Task: estimate the r²SCAN result for Mn diffusion along the Σ11 (113)[1-10] symmetric tilt grain boundary in fcc Ir (remark: this method missed its lab check).
Answer: segregation energy relative to the most stable site in bulk Ir (negative = favourable) -0.11 eV